DFT results

CaMgSiO4 in Pnma / r²SCAN / average Bader volume of Ca: 11.7 Å^3 / average Bader volume of Mg: 4.9 Å^3 / average Bader volume of Si: 2.7 Å^3 / average Bader volume of O: 15.0 Å^3
hexagonal Ca2Sn3Bi3 in P-62m / r2SCAN+rVV10 / average Bader volume of Ca: 15.3 Å^3 / average Bader volume of Sn: 29.3 Å^3 / average Bader volume of Bi: 40.3 Å^3
Cs2RbAg2Br7 in I4/mmm / r2SCAN+rVV10 / average Bader volume of Cs: 38.8 Å^3 / average Bader volume of Rb: 28.3 Å^3 / average Bader volume of Ag: 16.9 Å^3 / average Bader volume of Br: 36.2 Å^3
Fe4TeSe3 in Amm2 / r2SCAN+rVV10 / average Bader volume of Fe: 13.1 Å^3 / average Bader volume of Te: 34.8 Å^3 / average Bader volume of Se: 30.0 Å^3
monoclinic La8Ga2Sn in C2/m / r²SCAN / average Bader volume of La: 29.7 Å^3 / average Bader volume of Ga: 31.1 Å^3 / average Bader volume of Sn: 42.7 Å^3
Zr6Co2Ag in Immm / r²SCAN / average Bader volume of Zr: 18.4 Å^3 / average Bader volume of Co: 20.3 Å^3 / average Bader volume of Ag: 26.7 Å^3
monoclinic Ba6S2I3Br in C2/m / r2SCAN+rVV10 / average Bader volume of Ba: 30.5 Å^3 / average Bader volume of S: 36.5 Å^3 / average Bader volume of I: 50.1 Å^3 / average Bader volume of Br: 37.7 Å^3
rhombohedral Li3Ce3HfS8 in R-3m / r²SCAN / average Bader volume of Li: 4.0 Å^3 / average Bader volume of Ce: 20.3 Å^3 / average Bader volume of Hf: 12.3 Å^3 / average Bader volume of S: 32.3 Å^3
monoclinic V2O4F in Cc / r2SCAN+U / average Bader volume of V: 7.5 Å^3 / average Bader volume of O: 16.5 Å^3 / average Bader volume of F: 15.1 Å^3
orthorhombic RhPd4Pt3 in Pmm2 / r²SCAN / average Bader volume of Rh: 14.0 Å^3 / average Bader volume of Pd: 14.1 Å^3 / average Bader volume of Pt: 16.4 Å^3
FeCrN2 in I-42d / r²SCAN / average Bader volume of Fe: 10.0 Å^3 / average Bader volume of Cr: 8.6 Å^3 / average Bader volume of N: 12.3 Å^3
orthorhombic RbLiCoO3 in Cmcm / r2SCAN+U / average Bader volume of Rb: 21.1 Å^3 / average Bader volume of Li: 3.3 Å^3 / average Bader volume of Co: 7.8 Å^3 / average Bader volume of O: 14.2 Å^3
MnTeS in P3m1 / r2SCAN+rVV10 / average Bader volume of Mn: 10.7 Å^3 / average Bader volume of Te: 30.4 Å^3 / average Bader volume of S: 24.5 Å^3
tetragonal Ni15GaSi4 in P4/mmm / r²SCAN / average Bader volume of Ni: 10.5 Å^3 / average Bader volume of Ga: 10.8 Å^3 / average Bader volume of Si: 10.7 Å^3
tavorite LiFe(SO4)F in P-1 / r2SCAN+U / average Bader volume of Li: 3.3 Å^3 / average Bader volume of Fe: 9.6 Å^3 / average Bader volume of S: 3.4 Å^3 / average Bader volume of O: 15.2 Å^3 / average Bader volume of F: 14.1 Å^3
orthorhombic Y3Ge2Se in Immm / r²SCAN / average Bader volume of Y: 16.3 Å^3 / average Bader volume of Ge: 34.6 Å^3 / average Bader volume of Se: 31.9 Å^3
orthorhombic Ba2SnS4 in Pna21 / r2SCAN+rVV10 / average Bader volume of Ba: 27.8 Å^3 / average Bader volume of Sn: 17.5 Å^3 / average Bader volume of S: 33.7 Å^3
Ca2LaAu2 in Pmmn / r²SCAN / average Bader volume of Ca: 16.9 Å^3 / average Bader volume of La: 25.9 Å^3 / average Bader volume of Au: 43.1 Å^3
orthorhombic Ta2NiTe5 in Cmcm / r2SCAN+rVV10 / average Bader volume of Ni: 13.6 Å^3 / average Bader volume of Ta: 15.1 Å^3 / average Bader volume of Te: 34.2 Å^3
hexagonal PdIn2Ga3 in P63/mmc / r²SCAN / average Bader volume of Pd: 20.2 Å^3 / average Bader volume of In: 21.3 Å^3 / average Bader volume of Ga: 17.0 Å^3
rhombohedral CsAmTe2 in R-3m / r2SCAN+rVV10 / average Bader volume of Cs: 40.9 Å^3 / average Bader volume of Am: 23.6 Å^3 / average Bader volume of Te: 49.5 Å^3
triclinic Ca3Y9Al18CrSiO48 in P1 / r2SCAN+U / average Bader volume of Ca: 10.9 Å^3 / average Bader volume of Y: 11.8 Å^3 / average Bader volume of Al: 3.4 Å^3 / average Bader volume of Cr: 6.3 Å^3 / average Bader volume of Si: 2.8 Å^3 / average Bader volume of O: 13.7 Å^3
monoclinic K2Pb2Te2S in C2/m / r2SCAN+rVV10 / average Bader volume of K: 23.1 Å^3 / average Bader volume of Pb: 34.5 Å^3 / average Bader volume of Te: 52.7 Å^3 / average Bader volume of S: 36.8 Å^3
Ba2AgSb in Amm2 / r2SCAN+rVV10 / average Bader volume of Ba: 31.7 Å^3 / average Bader volume of Ag: 38.3 Å^3 / average Bader volume of Sb: 46.9 Å^3